Simulation summary

At the DFT-PBEsol level, Ru₄ScSn₆ [I-42m] shows an electronic density of states near the Fermi level (within about 0.4 eV) of 0.598 states/eV per atom, an arithmetic mean of the Voigt and Reuss shear moduli of 56.78 GPa, a Young's modulus (Voigt–Reuss–Hill average) of 149.4 GPa, an elastic tensor component C11 of 214.6 GPa, an elastic tensor component C12 of 89.43 GPa and an elastic tensor component C13 of 97.37 GPa.